Simulation summary

## polar orthorhombic Pca2₁ Hf0.5Zr0.5O2 with Y on an Hf site paired with a vacant O site at the 180° domain wall on (100), reversal of the tetragonal pattern without a polar-layer shift, cations ordered on alternate planes normal to c, one defect of charge +1 per 51 Å² of wall, at (0, 0, 0) and (0.25, -0.25, 0.25) of the nonpolar prototype cell, O site in 3-fold coordination
LDA on r²SCAN+rVV10 geometries results
remark: not checked against measurements; the wall slides freely from some places; uncorrected for its images' field, which can attract the wall
domain-wall binding energy of the defect (positive = bound): 1.168 eV

## Gd impurity replacing Hf at the 180° DW on (010) in the polar o-phase (Pca2_1) of Hf0.5Zr0.5O2, domains sharing one tetragonal pattern with their polar layers in register, cation types alternating plane by plane along c, charge -1, defect site (0, 0, 0) of the paraelectric parent cell, wall coverage of one defect per 53 Å²
PBEsol on r²SCAN+rVV10 geometries results
remark: not checked against measurements; the wall is held partway through a step, so it depends on the defects' spacing; uncorrected for its images' field, which can attract the wall
domain-wall binding energy of the defect (positive = bound): 0.164 eV

## O vacancy at the 180° domain wall on (010) in polar orthorhombic (Pca2₁) Hf0.5Zr0.5O2, with the tetragonal pattern kept and the polar layers in register, cations ordered in planes that alternate along c, at +1% biaxial strain across the polar axis, charge +2, defect at (0.25, 0.75, 0.25) of the non-polar parent's cell, 3-fold O site, one defect per 53 Å² of wall
HSE06 on r²SCAN+rVV10 geometries results
remark: not checked against measurements; the periodic cell distorts the wall's potential step; the wall slides freely from some places; the wall is held partway through a step, so it depends on the defects' spacing; uncorrected for its images' field, which can attract the wall
domain-wall binding energy of the defect (positive = bound): 0.451 eV

## a proton bound to O at the head-to-tail 90° domain wall on (011) in polar orthorhombic (Pca21) HfO2, a twin that exchanges b and c, by the operation (a,c,b), charge +1, defect at (0.25, 0.75, 0.75) of the non-polar parent's cell, 3-fold O site, one defect per 74 Å² of wall
LDA on r²SCAN+rVV10 geometries results
remark: not checked against measurements; the periodic cell distorts the wall's potential step; the wall slides freely from some places; the wall is held partway through a step, so it depends on the defects' spacing; uncorrected for its images' field, which can attract the wall
domain-wall binding energy of the defect (positive = bound): 0.339 eV

## H in place of O at the 180° domain wall on (010) in polar orthorhombic (Pca21) Hf0.5Zr0.5O2, with the tetragonal pattern kept and the polar layers in register, cations ordered in planes that alternate along c, charge +1, defect at (0.25, 0.75, 0.25) of the non-polar parent's cell, 3-fold O site, one defect per 53 Å² of wall
PBEsol on r²SCAN+rVV10 geometries results
remark: not checked against measurements; uncorrected for its images' field, which can attract the wall
domain-wall binding energy of the defect (positive = bound): 0.051 eV
absolute value of the defect energy difference between the two domains: 0.012 eV

## C in place of N at the 180° domain wall on (10-10) in wurtzite AlN, the zigzag inversion boundary IDB*, charge -1, one defect per 93 Å² of wall
PBEsol on r²SCAN+rVV10 geometries results
remark: not checked against measurements; uncorrected for its images' field, which can attract the wall
domain-wall binding energy of the defect (positive = bound): 0.026 eV
absolute value of the defect energy difference between the two domains: 0.000 eV

## La in place of Hf paired with a vacancy of O at the 180° domain wall on (010) in polar orthorhombic (Pca21) HfO2, with the tetragonal pattern reversed and the polar layers in register, which is locally Pbca, charge +1, defect at (0, 0, 0) and (0.25, -0.25, 0.25) of the non-polar parent's cell, 3-fold O site, one defect per 53 Å² of wall
PBEsol on r²SCAN+rVV10 geometries results
remark: not checked against measurements; the defect's form is only metastable; a lower form on the path isn't counted; uncorrected for its images' field, which can attract the wall
domain-wall binding energy of the defect (positive = bound): -0.038 eV

## Al impurity replacing Zr at the 180° DW on (010) in the polar o-phase (Pca2_1) of ZrO2, same tetragonal distortion in both domains, no polar-layer offset, q = -1, defect at nonpolar parent coordinates (0, 0, 0), 54 Å² of DW per defect
PBEsol on r²SCAN+rVV10 geometries results
remark: not checked against measurements; the wall slides freely from some places; uncorrected for its images' field, which can attract the wall
domain-wall binding energy of the defect (positive = bound): 0.380 eV

## a vacancy of O at the head-to-tail 90° domain wall on (011) in polar orthorhombic (Pca21) HfO2, a twin that exchanges b and c, by the operation (a,c,b), charge 0, defect at (0.25, 0.75, 0.75) of the non-polar parent's cell, 3-fold O site, one defect per 74 Å² of wall
HSE06 on r²SCAN+rVV10 geometries results
remark: not checked against measurements; the wall slides freely from some places
domain-wall binding energy of the defect (positive = bound): 0.253 eV

## Gd impurity replacing Hf at the 180° DW on (100) in the polar o-phase (Pca2_1) of HfO2, with the tetragonal pattern reversed and the polar layers in register, charge -1, defect at (0, 0, 0) of the non-polar parent's cell, one defect per 51 Å² of wall
r²SCAN on r²SCAN+rVV10 geometries results
remark: not checked against measurements; uncorrected for its images' field, which can attract the wall
domain-wall binding energy of the defect (positive = bound): 0.220 eV
absolute value of the defect energy difference between the two domains: 0.003 eV

## N in place of O at the 180° domain wall on (100) in polar orthorhombic (Pca21) HfO2, with the tetragonal pattern kept and the polar layers in register, charge -1, defect at (0.25, 0.25, 0.25) of the non-polar parent's cell, 4-fold O site, one defect per 51 Å² of wall
HSE06 on r²SCAN+rVV10 geometries results
remark: not checked against measurements; the fixed cell favours places midway through a step; uncorrected for its images' field, which can attract the wall
domain-wall binding energy of the defect (positive = bound): 0.085 eV

## Mg_Ti substitutional defect at the 180° DW on (100) in tetragonal PbTiO3, film lattice parameters a and b pinned to SrTiO3, defect charge -2, on site (0.5, 0.5, 0.5) of the non-polar prototype cell, one defect in every 65 Å² of wall plane
LDA on r²SCAN+rVV10 geometries results
remark: not checked against measurements; uncorrected for its images' field, which can attract the wall
domain-wall binding energy of the defect (positive = bound): 0.194 eV
absolute value of the defect energy difference between the two domains: 0.003 eV